{"compound": "Bi2MnIrO8", "space_group": "#65", "method": "r2SCAN+U", "density of states at the Fermi level [per eV per atom]": 0.23}
{"compound": "LaMg5Ag4", "space_group": "#123", "method": "r2SCAN", "density of states at the Fermi level [per eV per atom]": 0.49}
{"compound": "PdAuGe2", "space_group": "#164", "method": "r2SCAN", "density of states at the Fermi level [per eV per atom]": 0.29}
{"compound": "Sc6P2SeS3", "space_group": "#12", "method": "r2SCAN", "density of states at the Fermi level [per eV per atom]": 0.39}
{"compound": "ZrNiPd2", "space_group": "#123", "method": "r2SCAN", "density of states at the Fermi level [per eV per atom]": 0.24}
{"compound": "TiP2", "space_group": "#140", "method": "r2SCAN", "density of states at the Fermi level [per eV per atom]": 0.16}
{"compound": "Mg2Ni2Al", "space_group": "Immm", "method": "r2SCAN", "density of states at the Fermi level [per eV per atom]": 0.44}
{"compound": "V3Cr2Ru", "space_group": "#123", "method": "r2SCAN", "density of states at the Fermi level [per eV per atom]": 0.44}
{"compound": "SrYTe2", "space_group": "R-3m", "method": "r2SCAN+rVV10", "density of states at the Fermi level [per eV per atom]": 0.44}
{"compound": "ZrNi6Zn5", "space_group": "P2/m", "method": "r2SCAN", "density of states at the Fermi level [per eV per atom]": 0.43}
{"compound": "LaNi3CuAl", "space_group": "#187", "method": "r2SCAN", "density of states at the Fermi level [per eV per atom]": 0.45}
{"compound": "Zr6CrSn2", "space_group": "#189", "method": "r2SCAN", "density of states at the Fermi level [per eV per atom]": 0.70}